{"compound": "Cd3S2Se", "space_group": "P63mc", "system": "(10-10) surface, 10.9 Å film", "method": "HSE06", "average nearest-neighbour interatomic distance [Å]": 2.523, "separation of the film's two opposite outermost atomic planes [Å]": 9.278, "shortest interatomic contact [Å]": 2.416}
{"compound": "Ag7Pt", "space_group": "Fm-3m", "method": "r2SCAN", "cell parameter a [Å]": 8.147}
{"compound": "CePdSb", "space_group": "P63/mmc", "method": "SCAN+rVV10", "D(E) averaged from about 0.4 eV below to about 0.4 eV above E_F [states/eV per atom]": 0.775, "spin polarisation near the Fermi level [%]": 69.17, "maximum site-projected spin moment [μ_B]": 0.971, "observed": "CePdSb (phase not stated): ordered moment = 0.9 μB (for Ce, low temperature)"}
{"compound": "ruthenium diselenide", "space_group": "C2/m", "system": "2D sheet, 2L", "method": "rev-vdW-DF2", "E_vac − E_CBM [eV]": 4.70}
{"compound": "ordered Mg0.25Cd0.625Hg0.125S", "space_group": "Fmm2", "method": "PET-MAD-S 1.6 (machine-learned potential)", "cell volume per atom [Å^3/atom]": 24.8}
{"compound": "Ga2SSe2", "space_group": "Cm", "system": "(010)-oriented surface, 9.4 Å thin film", "method": "r2SCAN", "E_vac − E_CBM [eV]": 3.72}
{"compound": "Ta5Co", "space_group": "Cmmm", "system": "(100) surface, 9.1 Å film", "method": "EAM (force field)", "E_surf [J/m2]": 1.92}
{"compound": "La3O6Sc", "space_group": "Amm2", "system": "neutral lanthanum-site vacancy (site 2 of 2), supercell size: 30 atoms", "method": "HSE06", "remark": "doubtful", "net spin magnetic moment per cell [μ_B]": 3}
{"compound": "F6MoZn", "space_group": "C2/m", "system": "2D sheet, 1 layer thick", "method": "r²SCAN+rVV10", "cleavage energy E_cl [J/m2]": 0.31}
{"compound": "Al4Co3Cu", "space_group": "P2/m", "method": "r2SCAN", "D(E) averaged from about 0.2 eV below to about 0.2 eV above E_F [states/eV per atom]": 0.507}
{"compound": "BiPt2Se3", "space_group": "R-3m", "system": "tin replacing bismuth, 1 of 4 replaced", "method": "HSE06+D3(BJ)", "energy of substitution [eV]": -0.23}
{"compound": "Co3FeY2", "space_group": "P63/mmc", "system": "(10-10)-oriented surface, 4.4 Å thin film", "method": "LDA+SOC", "calculated band gap E_g [eV]": 0.00}